First-principles data

According to r2SCAN+rVV10, a surface Ta atom (bonded to H and 10 Ta; level with the adsorbate-free surface's top heavy atom; one of 2 alike) beside reacted HF (split into F (on Ta) and H (on Ta)) on clean (110) surface of tantalum (coverage = 0.81/nm2) (remark: other products may be lower) has a r(Ta-H) of 2.01 angstrom, a shortest Ta–Ta bond length of 2.77 angstrom and a d<sub>max</sub>(Ta–Ta) of 3.30 angstrom.
At the r2SCAN+rVV10 level, a surface Ta atom (bonded to H and 3 N; level with the adsorbate-free surface's top heavy atom) beside reacted acetic acid (split into C2H3O (on Ta), O (on Ta) and H (on Ta)) on bare θ-TaN(0001), ending in Ta (coverage = 1.12/nm2) (remark: the surface is metastable, as it has a lower form; other products may be lower) shows a r(Ta-H) of 2.01 angstrom, a smallest bond length d(Ta–N) of 2.23 angstrom and a maximum bond distance r<sub>max</sub>(Ta–N) of 2.24 angstrom.